DFT results

At the r2SCAN + SOC level, holes in Bi3In5S12 [C2/m] shows a Seebeck coefficient at 900 K (doping 1e+18 per cm³) of 725 μV/K, a Seebeck coefficient at 900 K (doping 1e+19 per cm³) of 534 μV/K, a Seebeck coefficient at 900 K (doping 1e+20 per cm³) of 336 μV/K and a Seebeck coefficient at 900 K (doping 1e+21 per cm³) of 146 μV/K.
At the HSE06 + SOC level, holes in MgBeSe2 [Cm] shows a Seebeck coefficient at 900 K (doping 1e+18 per cm³) of 689 μV/K, a Seebeck coefficient at 900 K (doping 1e+19 per cm³) of 492 μV/K, a Seebeck coefficient at 900 K (doping 1e+20 per cm³) of 300 μV/K and a Seebeck coefficient at 900 K (doping 1e+21 per cm³) of 140 μV/K.
According to r2SCAN + SOC, electrons in SrLa2O4 [Cmcm] has a Seebeck coefficient at 900 K (doping 1e+18 per cm³) of -629 μV/K, a Seebeck coefficient at 900 K (doping 1e+19 per cm³) of -431 μV/K, a Seebeck coefficient at 900 K (doping 1e+20 per cm³) of -238 μV/K and a Seebeck coefficient at 900 K (doping 1e+21 per cm³) of -83 μV/K.
According to r2SCAN + SOC, electrons in Ba2Sr(PO4)2 [R-3m] has a Seebeck coefficient at 900 K (doping 1e+18 per cm³) of -756 μV/K, a Seebeck coefficient at 900 K (doping 1e+19 per cm³) of -558 μV/K, a Seebeck coefficient at 900 K (doping 1e+20 per cm³) of -361 μV/K and a Seebeck coefficient at 900 K (doping 1e+21 per cm³) of -176 μV/K.
According to HSE06 + SOC, electrons in Mg6SeS5 [C2/m] has a Seebeck coefficient at 900 K (doping 1e+18 per cm³) of -593 μV/K, a Seebeck coefficient at 900 K (doping 1e+19 per cm³) of -396 μV/K, a Seebeck coefficient at 900 K (doping 1e+20 per cm³) of -207 μV/K and a Seebeck coefficient at 900 K (doping 1e+21 per cm³) of -69 μV/K.
According to HSE06 + SOC, electrons in ordered Ga0.25Al0.75Sb [P-43m] has a Seebeck coefficient at 900 K (doping 1e+18 per cm³) of -420 μV/K, a Seebeck coefficient at 900 K (doping 1e+19 per cm³) of -243 μV/K and a Seebeck coefficient at 900 K (doping 1e+20 per cm³) of -135 μV/K.
At the HSE06 + SOC level, holes in GaAl3N4 [Pm] shows a Seebeck coefficient at 900 K (doping 1e+18 per cm³) of 800 μV/K, a Seebeck coefficient at 900 K (doping 1e+19 per cm³) of 602 μV/K, a Seebeck coefficient at 900 K (doping 1e+20 per cm³) of 405 μV/K and a Seebeck coefficient at 900 K (doping 1e+21 per cm³) of 216 μV/K.
According to HSE06 + SOC, electrons in AgBiIn4S8 [R3m] has a Seebeck coefficient at 900 K (doping 1e+18 per cm³) of -295 μV/K, a Seebeck coefficient at 900 K (doping 1e+19 per cm³) of -230 μV/K and a Seebeck coefficient at 900 K (doping 1e+20 per cm³) of -83 μV/K.
According to r2SCAN + SOC, electrons in Ag6SiO4(SeO4) [I41/amd] (remark: The undoped crystal's own electrons and holes change the coefficient by 10 μV/K or more up to 10¹⁹ per cm³ at 300 K, up to 10²⁰ at 600 K and up to 10²⁰ at 900 K, and the second set's often at heavier doping and lower temperature too. Those values hang on the gap, and on giving electrons and holes the same relaxation time. r2SCAN can close a real gap. HSE06 gives these bands a gap of 0.81 eV) has a Seebeck coefficient at 900 K (doping 1e+18 per cm³) of -80 μV/K, a Seebeck coefficient at 900 K (doping 1e+19 per cm³) of -84 μV/K, a Seebeck coefficient at 900 K (doping 1e+20 per cm³) of -112 μV/K and a Seebeck coefficient at 900 K (doping 1e+21 per cm³) of -57 μV/K.
At the r2SCAN + SOC level, electrons in ScGa3N4 [Cm] shows a Seebeck coefficient at 900 K (doping 1e+18 per cm³) of -446 μV/K, a Seebeck coefficient at 900 K (doping 1e+19 per cm³) of -253 μV/K and a Seebeck coefficient at 900 K (doping 1e+20 per cm³) of -96 μV/K.
According to r2SCAN + SOC, holes in Ba2ZnTeO6 [Fm-3m] has a Seebeck coefficient at 900 K (doping 1e+18 per cm³) of 850 μV/K, a Seebeck coefficient at 900 K (doping 1e+19 per cm³) of 653 μV/K, a Seebeck coefficient at 900 K (doping 1e+20 per cm³) of 455 μV/K and a Seebeck coefficient at 900 K (doping 1e+21 per cm³) of 257 μV/K.
At the HSE06 + SOC level, holes in LiYSe2 [R-3m] shows a Seebeck coefficient at 900 K (doping 1e+18 per cm³) of 667 μV/K, a Seebeck coefficient at 900 K (doping 1e+19 per cm³) of 469 μV/K, a Seebeck coefficient at 900 K (doping 1e+20 per cm³) of 276 μV/K and a Seebeck coefficient at 900 K (doping 1e+21 per cm³) of 111 μV/K.